{"formula": "Ti3Cu4", "sg": "I4/mmm", "case": "Pb_Ti (10-fold site), substituted fraction x = 1/15", "xc": "DFT-r2SCAN", "D(E) averaged from about 0.4 eV below to about 0.4 eV above E_F [states/eV per atom]": 0.446, "net spin magnetic moment per cell [Bohr magnetons]": 0.000, "largest atomic spin magnetic moment [Bohr magnetons]": 0.000}
{"formula": "Ta2MnAu9", "sg": "P4/mmm", "xc": "DFT-r2SCAN", "remark": "doubtful", "D(E) averaged from about 0.4 eV below to about 0.4 eV above E_F [states/eV per atom]": 0.801}
{"formula": "TiMoGe4", "sg": "Pmn21", "xc": "rVV10", "D(E) averaged from about 0.4 eV below to about 0.4 eV above E_F [states/eV per atom]": 0.577}
{"formula": "Pd9CuZn2", "sg": "P4/mmm", "case": "Ga substituting for Zn, 1 in 8", "xc": "HISS", "D(E) averaged from about 0.4 eV below to about 0.4 eV above E_F [states/eV per atom]": 0.580}
{"formula": "SrCaNb2O6", "sg": "I-42m", "case": "Bi substituting for Ca, 1 in 4", "xc": "SG4", "D(E) averaged from about 0.4 eV below to about 0.4 eV above E_F [states/eV per atom]": 0.333}
{"formula": "Ba3SbO6", "sg": "R-3", "case": "neutral V_O, 30-atom simulation cell", "xc": "DFT-r2SCAN", "D(E) averaged from about 0.4 eV below to about 0.4 eV above E_F [states/eV per atom]": 0.578}
{"formula": "Ag3In", "sg": "P63/mmc", "xc": "DFT-r2SCAN", "remark": "doubtful", "D(E) averaged from about 0.4 eV below to about 0.4 eV above E_F [states/eV per atom]": 0.308}
{"formula": "NiAs-type SnCu", "sg": "P63/mmc", "case": "Ga_Cu, substituted fraction x = 1/16", "xc": "r2SCAN+SOC", "remark": "doubtful", "D(E) averaged from about 0.4 eV below to about 0.4 eV above E_F [states/eV per atom]": 0.316}
{"formula": "YbAl2Si2", "sg": "P-3m1", "xc": "DFT-PBEsol", "remark": "doubtful: the average over energy may be far from the value at the Fermi level itself, and can even change the other way", "D(E) averaged from about 0.4 eV below to about 0.4 eV above E_F [states/eV per atom]": 2.361}
{"formula": "PtCu3", "sg": "C2/m", "case": "neutral V_Cu (site 2 of 3), 32-atom simulation cell", "xc": "DFT-PBEsol", "D(E) averaged from about 0.4 eV below to about 0.4 eV above E_F [states/eV per atom]": 0.371}
{"formula": "Zr5TaSi4", "sg": "P4/m", "xc": "DFT-PBEsol", "D(E) averaged from about 0.4 eV below to about 0.4 eV above E_F [states/eV per atom]": 0.609}
{"formula": "Ag3SnSe3", "sg": "R-3", "case": "Ga_Sn, substituted fraction x = 1/4", "xc": "DFT-PBEsol", "D(E) averaged from about 0.4 eV below to about 0.4 eV above E_F [states/eV per atom]": 0.281}